Simulation summary

cyclo[C(C(CH2)(CH3))CHCHC(CH3)CHCH] adsorbed on Ru(0001)
functional: rev-vdW-DF2
d_min(C–Ru), adsorbate C to surface Ru: 2.13 angstrom
length of the longest C-C bond within the adsorbed species: 1.51 angstrom